First-principles data

- rhombohedral bismuth(III) telluride, temperature: 300: Boltzmann equation in r2SCAN+rVV10 orientation-averaged phonon thermal conductivity at 300 K from r²SCAN Boltzmann transport calculations 1.72 W/(m K), smallest principal value of the lattice thermal conductivity tensor at 300 K from the Boltzmann transport equation with r²SCAN 0.75 W/(m K), ratio of maximum to minimum directional lattice thermal conductivity at 300 K from the Boltzmann transport equation with the r2SCAN functional 2.95, mean ratio of phonon line width to phonon frequency at 300 K (DFT-BTE, r2SCAN) 2.13 %, ratio of coherence conductivity κc to total lattice thermal conductivity κL at 300 K (BTE with the r2SCAN functional) 5.18 % [experiment: thermal conductivity 1.45 W/(m K) (300 K, n-type)]